Computed values

When a (110)-oriented surface of rock salt lithium chloride in No. 225 (film thickness 10.7 Å) is calculated with DFT-PBE, the electron affinity (EA) is 1.63 eV.

We ran DFT-PBE on a (11-20)-oriented surface of Al1 Ga1 N2 in No. 156 (film thickness 9.4 Å) and found that its IP is 5.82 eV.

When a 2D sheet of In1 Sb1 Te3 in No. 160 (3L) is calculated with DFT (LDA) (remark: doubtful), the average DOS within approximately ±0.2 eV of the Fermi level is 0.155 states/eV per atom.

When a neutral aluminum-on-nickel antisite (AlNi) in Al1 Cu1 Ni1 in No. 156 (27-atom simulation cell, with respect to the elemental phases) is calculated with MACE-MPA-0 (machine-learned potential), the ΔE<sub>f</sub> is -0.34 eV.

We ran DFT-r2SCAN on the neutral tellurium vacancy (VTe) in ruthenium ditelluride in No. 205 (calculated in a cell of 24 atoms) and found that its average DOS within approximately ±0.4 eV of the Fermi level is 0.268 states/eV per atom.

We ran DFT-PBEsol on Mg3ZnF8 in Immm and found that its E<sub>f</sub> is -3.25 eV atom⁻¹.

When a neutral Al vacancy in B2 IrAl in Pm-3m (32-atom cell) is calculated with DFT-PBEsol, the average outward breathing displacement of the defect's nearest neighbours is 0.009 Å and the largest displacement magnitude among host-lattice atoms is 0.061 Å.

We ran PBE+D3(BJ) on Hf4 S10 Zr1 in No. 12 and found that its a-axis length is 21.97 Å, its b is 3.607 Å, its c lattice constant is 8.488 Å, its density is 5.777 g/cm3, its average distance from each atom to its closest neighbor is 2.536 Å and its conventional-cell β is 105.8 degrees.